DFT results

When Ir_Ga in wurtzite gallium mononitride (net spin 1 μB at charge +1 and 2 μB at charge 0) is calculated with r2SCAN + one-dimensional multiphonon theory with HSE06 coupling (remark: other routes probably dominate; such values missed their lab check badly, and real capture can be far faster), the electron capture cross section by direct multiphonon emission at 300 K for the defect in charge state +1 is 5.8e-14 cm². We ran r2SCAN + one-dimensional multiphonon theory with HSE06 coupling on As on Hf's site in monoclinic HfO2 [P21/c] (net spin 0 μB at charge +1 and 1 μB at charge 0) (remark: one charge is never the lowest (negative U); the host also self-traps holes; such values missed their lab check badly, and real capture can be far faster) and found that its direct multiphonon hole capture cross-section at 300 K, charge state 0 is 2.1e-16 cm². We ran HISS + one-dimensional multiphonon theory with HSE06 coupling on Rh_Si in β-trisilicon tetranitride (net spin 1 μB at charge 0 and 2 μB at charge -1) (remark: the carrier changes its orbital on the way; from an extrapolated curve; other routes probably dominate; such values missed their lab check badly, and real capture can be far faster) and found that its direct multiphonon hole capture cross-section at 300 K, charge state -1 is 5e-19 cm². When Ti on Si's site next to a vacancy of C in 4H-SiC [P63mc] (on the hexagonal site of C and the quasi-cubic site of Si, net spin 1 μB at charge +1 and 0 μB at charge 0) is calculated with DD-r2SCAN + one-dimensional multiphonon theory with HSE06 coupling (remark: the spin is unsure; a lower electronic state was found; from an extrapolated curve; other routes probably dominate; such values missed their lab check badly, and real capture can be far faster), the electron capture cross section by direct multiphonon emission at 300 K for the defect in charge state +1 is 4.6e-22 cm².